- clean (110) surface of RuAl, C atom (bonded to O and Mo, and to 2 Ru of the surface) of intact adsorbed Mo(CO)6, adsorption density 1.00 nm⁻²: r2SCAN ΔSCF on r2SCAN+rVV10 geometries (remark: not checked against measurements; at best metastable, as a reacted form is lower) core-level C 1s binding-energy shift (relative to C bonded to O and Mo in gaseous hexacarbonylmolybdenum, after adding the adsorbate-free surface's work function) -3.22 eV, initial-state part of the C 1s shift (relative to C bonded to O and Mo in gaseous hexacarbonylmolybdenum, after adding the adsorbate-free surface's work function) -0.10 eV, final-state (screening) part of the C 1s shift (relative to C bonded to O and Mo in gaseous hexacarbonylmolybdenum, after adding the adsorbate-free surface's work function) -3.12 eV
- AlH(CH3)2 on Al-terminated γ-TiAl(110): rev-vdW-DF2 Al-H bond length within the adsorbate 1.90 Å
- the reaction Ru(cyclo[C(CH(CH2)(CH3))CHCHC(CH3)CHCH])* → Ru* + cyclo[C(CH(CH2)(CH3))CHCHC(CH3)CHCH]* on Ru(10-15): optB88-vdW//rev-vdW-DF2 (remark: the same calculation in rev-vdW-DF2 missed its lab check; the barrier may be far too high, as the path may not begin at the reactant's lowest pose) activation barrier from the adsorbed reactant 1.02 eV
- single Rh adatom on free-standing pristine graphene: rev-vdW-DF2 on r2SCAN+rVV10 geometries (remark: not checked against measurements; assumes that the spin changes freely) barrier to pass through the sheet from where it lands 8.14 eV
- 4H-SiC [P63mc, No. 186], Si-site vacancy adjacent to a P atom occupying a Si lattice site (V_Si–P_Si), 4H polytype, charge -2, spin 1/2, on the hexagonal site of Si and the quasi-cubic site of Si, about C1 symmetry, nucleus: Si with 4 C at 1.83 to 1.90 Å, 1.83 Å from the atom with the most spin: PBEsol on HSE06 geometries (remark: the isotropic part lacks core polarization) isotropic ²⁹Si hyperfine coupling a 21.6 MHz, axial ²⁹Si hyperfine coupling b (A∥ = a + 2b) 0.37 MHz
- ZrCp(NMe2)3 adsorbed on bare AlN(10-10), coverage 0.59 per nm², reacted: split into ZrC9H17N2 (on Al and N) and C2H6N (on Al), 1 Zr-N bond opened: RPBE-D3//r2SCAN+rVV10 (remark: not checked against measurements; other products may be lower) reactive adsorption energy from the gas (negative if exothermic) -4.82 eV
- Rh(cod)Cp adsorbed on Rh(111) precovered with 5.7 NH per nm², 1.57 nm² cell, cod: 1,5-cyclooctadiene: RPBE//rev-vdW-DF2 (remark: the same calculation in rev-vdW-DF2 missed its lab check on clean surfaces; it binds differently on the clean surface) change in adsorption energy from the clean surface (positive if weaker) 0.09 eV
- OH-terminated m-ZrO2(-111) (4.5 bridging OH nm⁻²), surface Zr atom (bonded to 6 O, and to Cl of the adsorbate; 1.6 Å below the adsorbate-free surface's top heavy atom; one of 2 alike) beside reacted SiHCl3 (split into Cl2HSi (on O and Zr) and Cl (on Zr)), adsorption density 0.75 nm⁻²: r2SCAN ΔSCF on r2SCAN+rVV10 geometries (remark: its lab check passed, but had no case like this; its calibration, in a metal, may not carry over; other products may be lower; less sure for a transition metal in a compound) core-level Zr 3d5/2 binding energy (from the vacuum level of the adsorbate-free surface, calibrated to one measured line) 186.26 eV
- an adlayer of CHC on Al-terminated θ-CuAl2(001), 1.46 nm² cell: RPBE//rev-vdW-DF2 (remark: not checked against measurements; the surface itself rearranges; lies above a mixture of thinner and denser layers in rev-vdW-DF2; may be far too high, as forms that rebuild the surface were set aside; the thin slab's top layer has slid) mean formation energy per adsorbate (6.8 per nm², against CH4(g) and H2(g)) 4.12 eV
- hexagonal PbTa3S6 [P63/mcm, No. 193], r2SCAN-relaxed structure: DFT-PBEsol product ρλ of resistivity and mean free path (constant mean free path, along a) 26.3 ×10⁻¹⁶ Ω m², product ρλ of resistivity and mean free path (constant mean free path, along c) 363 ×10⁻¹⁶ Ω m², product ρλ of resistivity and mean free path (constant mean free path, from the conductivity's mean over directions) 38.1 ×10⁻¹⁶ Ω m²
- scandium-doped tetragonal HfO2 (P42/nmc), 6.25% of cation sites, with O vacancies on 1.56% (compensating) plus 1.56% (uncompensated) of O sites, unstressed, disorder represented by a single Hf30Sc2O62 quasirandom cell: DFT-HSE06 (remark: not checked against measurements; the tetragonal cell is distorted, and is tetragonal only on average) mean optical permittivity 4.52
- the gas-phase reaction Si(CH3)3(NHSi(CH3)3) + SiH(OSiH3)3 → Si(CH3)3(Si(OSiH3)3) + Si(CH3)3(NH2), second reactant: a molecular model of a hydride; surface modeled: silica: ωB97X-D3(BJ) Si-N distance (reacting bond in the first reactant) 1.73 Å, Si-N Mayer bond order (reacting bond in the first reactant) 1.08, Hirshfeld charge on the Si at the reaction site in the first reactant 0.42 e, H-Si distance (reacting bond in the second reactant) 1.47 Å, H-Si Mayer bond order (reacting bond in the second reactant) 0.97